Calculated properties

Within r2SCAN, 1L-SnSe in the SnS-type phase (at -2% biaxial strain, in a form with the cell's two metals shifted opposite ways, on the polar form's lattice) (remark: not checked against measurements) is found to have an E − E_polar of 69.44 meV per 4-atom cell.